Computed values

When Nb substituting for Sn in Cu2ZnSnS4 (Pmn21) (1 in 4) is calculated with PET-OMat-S (machine-learned potential), the energy of substitution is -0.76 eV. When Cd on the Bi site in BiSb5Te9 (P3m1) (1-in-4 replacement) is calculated with PET-OMAD-S+D3(BJ) (machine-learned potential), the energy of substitution is 0.07 eV. When Cd on the Al site in PtAuAl4 (P4/mmm) (1-in-16 replacement) is calculated with SCAN+rVV10 (remark: doubtful: it includes the strain energy of another functional's geometry), the energy of substitution is 1.36 eV. When Cd substituting for Bi in BiGaO3 (Pcca) (1 in 8) is calculated with DFT-HSE06 (remark: doubtful: it includes the strain energy of another functional's geometry), the energy of substitution is 2.20 eV. We ran DFT-HSE06 on Ru on a lattice site (site 2 of 2) in 4H-germanium (1-in-32 replacement) and found that its energy of substitution is 1.43 eV. When Zn on the Cd site in AgCd2AlO4 (I-42m) (1-in-8 replacement) is calculated with DFT-HSE06, the energy of substitution is -0.87 eV. We ran MS-PBEl on Ti substituting for Sc in Sc2Zr3N4 (P-3m1) (1 in 8) (remark: doubtful: it includes the strain energy of another functional's geometry) and found that its energy of substitution is 0.78 eV. We ran MACE-MPA-0 (machine-learned potential) on Nb on the Ta site in TaWGe (P31m) (1-in-9 replacement) and found that its energy of substitution is -0.14 eV. When Ta on the Cu site (site 1 of 2) in kesterite-type CZGeS (1-in-10 replacement) is calculated with AM05 (remark: doubtful: it includes the strain energy of another functional's geometry), the energy of substitution is 1.70 eV. When Mn on the Cd site in Cd2GeAs4 (Pnma) (1-in-8 replacement) is calculated with optB88-vdW (remark: doubtful: it includes the strain energy of another functional's geometry), the energy of substitution is 0.63 eV. We ran rVV10 on P substituting for S (next to 3 Sn) in Sn2Mo2S5Se3 (Cm) (1 in 15) and found that its energy of substitution is 1.30 eV. When Sb substituting for Nb in ScNbO4 (Pnc2) (1 in 8) is calculated with r2SCAN+rVV10, the energy of substitution is 4.78 eV.